r2SCAN-D4//ωB97X-D3(BJ) predicts that the gas-phase protolysis W(NH2)3F3 + NH3 → W(NH2)4F2 + HF (remark: the same calculation in ωB97M-V missed its lab check on activation energies; the saddle lies below the separated products) has an enthalpic barrier at 298 K from infinitely separated reactants along the singlet reaction path of 75.1 kJ/mol.
r2SCAN-D4//ωB97X-D3(BJ) predicts that the gas-phase protolysis NbH3Cp2 + HCl → NbH2Cp2Cl + H2 (remark: the same calculation in ωB97M-V missed its lab check on activation energies) has an enthalpic barrier at 298 K from infinitely separated reactants along the singlet reaction path of 59.2 kJ/mol.
r2SCAN-D4//ωB97X-D3(BJ) gives the gas-phase conversion of SiH₂I₂ to SiH₂IOOH via protonolysis by H₂O₂ with release of HI (remark: the same calculation in ωB97M-V missed its lab check on activation energies; part of the path wasn't followed, so the barrier may be higher) an enthalpic barrier at 298 K from infinitely separated reactants along the singlet reaction path of 36.3 kJ/mol.
ωB97M-V//ωB97X-D3(BJ) gives the gas-phase reaction Hf(CH3)2Cp2 + Si(NH2)4 → Hf(CH3)2(NH2)Cp + Si(NH2)3(cyclo[CHCHCHCHCH]) (second reactant: a molecular model of an amino group; surface modeled: silicon nitride) (remark: not checked against measurements; the saddle lies below the separated products; another of the model's groups binds in the highest saddle, which may lie too low; a lower saddle may exist) an enthalpic barrier at 298 K from infinitely separated reactants along the singlet reaction path of 136.5 kJ/mol.
ωB97M-V//ωB97X-D3(BJ) predicts that the gas-phase silylation Mo((CH3)3CN)2Cl2 + Si2H6 → Mo((CH3)3CN)2(SiH3)Cl + SiH3Cl (remark: not checked against measurements) has an enthalpic barrier at 298 K from infinitely separated reactants along the singlet reaction path of 114.1 kJ/mol.
PW6B95-D3(BJ)//ωB97X-D3(BJ) predicts that the gas-phase ligand exchange HfI4 + SiH2Cl2 → HfHI3 + SiHCl2I (remark: not checked against measurements; the saddle lies below the separated products) has an enthalpic barrier at 298 K from infinitely separated reactants along the singlet reaction path of 81.2 kJ/mol.
PW6B95-D3(BJ)//ωB97X-D3(BJ) predicts that the oxidative addition reaction CoH(PF₃)₃ + SiH₂Cl₂ → CoH(SiH₂Cl)Cl(PF₃)₃ in the gas phase (remark: the same calculation in ωB97M-V missed its lab check on activation energies) has an enthalpic barrier at 298 K from infinitely separated reactants along the singlet reaction path of -11.0 kJ/mol.
CCSD(T)//ωB97X-D3(BJ) gives the gas-phase conversion of SiF₄ to PH₂SiF₃ via protonolysis by PH₃ with release of HF (remark: the same calculation in ωB97M-V missed its lab check on activation energies) an enthalpic barrier at 298 K from infinitely separated reactants along the singlet reaction path of 254.4 kJ/mol.
ωB97M-V//ωB97X-D3(BJ) predicts that the gas-phase protolysis Ti(N(CH3)2)2Cl2 + CH3OH → Ti(N(CH3)2)(CH3O)Cl2 + HN(CH3)2 (remark: this method missed its lab check on activation energies) has an enthalpic barrier at 298 K from infinitely separated reactants along the singlet reaction path of -6.6 kJ/mol.
ωB97M-V//ωB97X-D3(BJ) predicts that the gas-phase reaction Hf(N(CH3)2)3Cp + Si(NH2)4 → Hf(N(CH3)2)3(NH2) + Si(NH2)3(cyclo[CHCHCHCHCH]) (second reactant: a molecular model of an amino group; surface modeled: silicon nitride) (remark: not checked against measurements; the saddle lies below the separated products; another of the model's groups binds in the highest saddle, which may lie too low) has an enthalpic barrier at 298 K from infinitely separated reactants along the singlet reaction path of 78.2 kJ/mol.